Simulation summary

PET-OMAD-S (machine-learned potential) run on ordered Sn₂.₅Ge₀.₅C₂ in R3m, no. 160 (remark: doubtful: it relaxed to a cell whose proportions differ from the given one's by over 8%) finished: elastic constant C44 = 37.09 GPa, Poisson's ratio (Hill average) = 0.319, longitudinal speed of sound in a polycrystal = 4.893 km/s, transverse speed of sound in a polycrystal = 2.524 km/s, elastic Debye temperature = 321.6 K
LDA run on Ni₂P₂S₃Se₃ in R3, no. 146 finished: largest spin moment on one atom = 0.860 μB
PBE run on Na₃Cl₂I in P6̄m2, no. 187 finished: electron effective mass = 0.38 electron masses
PBE run on Ni₃Al in P6̄m2, no. 187 finished: magnetic moment = 0.12 μB per atom; vs expt.: Ni3Al (Pm-3m): saturation moment per atom = 0.0563 μB (magnetization measurement)